Computed values

PBEsol on HSE06 geometries gives a vacancy on the Hf sublattice in monoclinic HfO2 (space group P21/c) (charge -3, spin 1/2, about C1 symmetry, nucleus: O with 2 Hf at 2.05 to 2.09 Å and 1 O at 2.20 Å, with the most spin) (remark: this charge is never the stable one) an isotropic ¹⁷O hyperfine coupling a of -26.2 MHz, an axial ¹⁷O hyperfine coupling b (A∥ = a + 2b) of -99.6 MHz, a quadrupole coupling eQVzz/h of ¹⁷O of -9.99 MHz and a net spin on the atom (in its Voronoi cell) of 0.655 electrons.
r2SCAN meta-GGA predicts that a Ga atom (bonded to 5 O; 3.20 Å from the defect) at interstitial H (charge +1; as a hydroxyl; nearest metals In at 2.4 Å, Ga at 2.6 Å, In at 2.7 Å, In at 2.9 Å and Ga at 3.2 Å) in amorphous ternary oxide containing indium and gallium in a mole ratio of 3 to 1 (remark: such values missed their lab check; a learned potential made the glass) has a quadrupole coupling C_Q of ⁷¹Ga of 23.1 MHz and a field-gradient asymmetry η of 0.81.
r²SCAN on rescaled PBEsol geometries predicts that a free-standing (111) nanofilm (thickness 1.13 nm) of Pt (space group Fm-3m) (5 atomic layers thick, [1-21] transport direction, T = 300 K) (remark: not checked against measurements) has a ballistic conductance per width of 26.1 G₀/nm, a ballistic conductance per cross-sectional area of 1.78 ×10¹⁵ S/m², a ratio to the bulk's ballistic conductance per area of 0.864 and a ratio to the bulk's conductivity (at the same constant relaxation time) of 0.703.
r²SCAN+rVV10 gives a substrate-free ultrathin film of anatase-type TiO2 (parent space group I41/amd, (001) orientation, 6 cation layers) ((2×2) cell, 1 NH3(ads)/57 Å² on each side) (remark: not checked against measurements) a mean bond length of O bound to 3 cations (at the surface) of 1.96 Å, a mean Bader charge of O bound to 3 cations (at the surface) of -1.21 e, a mean bond length of OH bound to 1 cation (at the surface) of 1.75 Å and a mean Bader charge of OH bound to 1 cation (at the surface) of -0.46 e.
scalar-relativistic r²SCAN predicts that a neutral Cl atom interacting with a neutral Rb atom in vacuum (lowest electronic state found, positive when Rb carries the partial positive charge) has a dipole moment (1.1 Å apart) of 0.55 D, a dipole moment (1.2 Å apart) of 0.55 D, a dipole moment (1.3 Å apart) of 0.74 D, a dipole moment (1.4 Å apart) of -1.13 D, a dipole moment (1.5 Å apart) of -0.11 D and a dipole moment (1.6 Å apart) of 0.79 D.
PBEsol on r²SCAN+rVV10 geometries gives the ZrN/o-HfO2/ZrN stack in short circuit ((001)-oriented Pca2_1 film, Zr-terminated (111) electrodes) (8 cation layers, rock-salt ZrN strained to match the film, abrupt interfaces, single domain, polarization referenced to cubic fluorite) (remark: not checked against measurements; the electrode is strained by up to 6.9%) an out-of-plane electric field in the film (negative if it opposes the polarization) of -2.4 MV/cm.
LAK on r²SCAN geometries gives a Ga atom (bonded to 4 O; 3.05 Å from the defect) at interstitial H (charge -1; as H on metal; nearest metals In at 1.8 Å, In at 2.0 Å, Ga at 3.0 Å, Ga at 3.0 Å and In at 3.1 Å) in amorphous-phase InGaZnO4 (remark: such values missed their lab check; a learned potential made the glass; usually not the lowest form at this charge; includes a lasting rearrangement of the glass) a quadrupole coupling C_Q of ⁷¹Ga of 20.0 MHz.
r²SCAN ΔSCF on r²SCAN+rVV10 geometries predicts that a C atom (in C2H5; bonded to 3 H and C) of reacted ZnEt2 (split into C2H5Zn (on Co and Si) and C2H5 (on Si)) on bare CoSi2(111) slab whose topmost trilayer is Si–Co–Si (adsorbed at a surface density of 0.91 × 10¹⁴ per cm²) (remark: not checked against measurements; other products may be lower) has a core-level C 1s binding-energy shift (relative to C bonded to 3 H and C in gaseous ZnEt2, after adding the adsorbate-free surface's work function) of -1.25 eV, an initial-state part of the C 1s shift (relative to C bonded to 3 H and C in gaseous ZnEt2, after adding the adsorbate-free surface's work function) of 0.79 eV and a final-state (screening) part of the C 1s shift (relative to C bonded to 3 H and C in gaseous ZnEt2, after adding the adsorbate-free surface's work function) of -2.04 eV.
LAK + Landauer transport predicts that the asymmetric 22° grain boundary (-1 0 -5)/(1 0 2) in C54 TiSi2 (with a the shortest axis and c the longest) (remark: the same calculation in r2SCAN missed its lab check on pure metals' clean boundaries) has a specific resistance of 1.85 fΩ m², a mean electron reflection probability (incident from the (-1 0 -5) grain) of 50.6 %, a mean electron reflection probability (incident from the (1 0 2) grain) of 53.7 % and a Landauer conductance per area of 0.2819 ×10¹⁵ S/m².
HISS gives a vacant O site with NH introduced, near the interface of amorphous HfO2 on amorphous In3GaZn2O8 (z = 0.5 Å into amorphous In3GaZn2O8, with z = 0 at interface 1) (remark: one site in one model; a lower structure may be missing; the passivant doesn't stay bonded at the defect; includes a wider rearrangement of the stack; not checked against measurements) a binding energy (positive if bound) relative to a free NH radical (charge +2 before and after) of 2.62 eV and a binding energy (positive if bound) relative to a free NH radical (Fermi level at the VBM of amorphous In3GaZn2O8) of 5.99 eV.
r²SCAN + SOC gives FeSi-type ZrSb (r2SCAN-optimized geometry) a mean Fermi velocity of 5.54 ×10⁵ m/s.
rev-vdW-DF2 gives RuH2(PF3)4(ads) → RuH2(PF3)3(ads) + PF3(ads) on RuAl(100) with Al termination (remark: this method puts whole depositions too far uphill; an adsorbate has partly split) a reaction energy (each species adsorbed separately) of -2.33 eV.